Calculated properties

NbPt₈ intermetallic (I4/mmm, tetragonal), neutral interstitial oxygen, 27-atom cell by MVS → density of states within about 0.4 eV of the Fermi level 0.703 states/eV per atom
V₇Pd intermetallic (I4/mmm, tetragonal), gold dopant on a palladium site, 1 in 4 by HSE06 hybrid DFT → density of states within about 0.4 eV of the Fermi level 0.669 states/eV per atom
TaMoCuAl₈ intermetallic (Cm, monoclinic), neutral copper-on-aluminum antisite defect (next to 8 Al, 1 Mo and 3 Ta), 33-atom cell by r2SCAN meta-GGA → density of states within about 0.4 eV of the Fermi level 0.259 states/eV per atom
strontium copper oxide SrCu₂O₃ (Cmmm, orthorhombic), cobalt dopant on a copper site, 12.5% Co by DFT (PBEsol) (remark: doubtful: the cell isn't fully relaxed) → density of states within about 0.4 eV of the Fermi level 0.411 states/eV per atom, spin polarisation near the Fermi level -35.20 %, net spin moment of the cell 2.155 μB, largest spin moment on one atom 1.458 μB
Bi2Te3-type In₂Te₃ (R3̄m, rhombohedral), antimony dopant on a tellurium site (6-fold site), 1 in 21 by rVV10 → density of states within about 0.4 eV of the Fermi level 0.451 states/eV per atom
Zr2Co6B (Fm-3m), neutral Zr vacancy, 36-atom cell by r2SCAN+rVV10 → density of states within about 0.4 eV of the Fermi level 0.601 states/eV per atom, spin polarisation near the Fermi level -70.71 %, net spin moment of the cell 15.12 μB, largest spin moment on one atom 0.960 μB
Ir4Rh (C2/m), Ag substituting for Rh, 1 in 6 by r2SCAN meta-GGA → density of states within about 0.4 eV of the Fermi level 0.967 states/eV per atom
ordered Hf₀.₃₇₅Ti₀.₆₂₅Si (Pm, monoclinic), aluminum dopant on a silicon site (site 7 of 8), 12.5% Al by OFR2 → density of states within about 0.4 eV of the Fermi level 0.420 states/eV per atom